Computed values

Crystal & Symmetry & Case & Theory & Remark & Result \\
\hline
dissociation of gaseous InH₃(OH₂) into InH₃ and H₂O & - & - & ωB97M-V//ωB97X-D3(BJ) & not checked against measurements & bond dissociation energy at 0 K 0.43 eV \\
dissociative electron attachment to gas-phase MnBr(CO)₂ producing MnBr(CO)⁻ and CO & - & - & CCSD(T)//ωB97X-D3(BJ) & not checked against measurements & thermochemical threshold at 0 K -0.65 eV \\
InGaZnO4 & P2/m & N on O's site next to Si on Ga's site, Ga and Zn ordered in rows, charge +2, C1 symmetry, local vibrational mode: the 2nd highest of 3 & RPBE at r2SCAN's lattice & its lab check passed, but had no case like this & vibrational frequency in the harmonic approximation 888 cm⁻¹ \\
rhombohedral AlLaO₃ & R3̄c, #167 & oxygen–lanthanum divacancy, charge-state-specific ground-state geometry & HSE06 & rough, as the host's stress is far from linear; not checked against measurements & defect relaxation volume for q = 0 -0.7 Å³ \\